Simulation summary

Within PBEsol, Si at the Cu(111)/β-Si3N4(0001) coincidence interface (Γ = 1/0.50 atoms/nm², 9:1 interface supercell, twisted by 0°, Si3N4 lattice strained -0.3% and -0.3%) (remark: the same calculation in r2SCAN missed its lab check; an idealized interface, with no sites tried inside the Si3N4; the fracture surfaces are metastable; the conductor would break within itself first; includes a transfer of charge that parted faces wouldn't have) is found to have a Rice-Wang change in work of separation per solute atom, solute on the Si3N4 fracture surface (negative if embrittling) of -0.46 eV.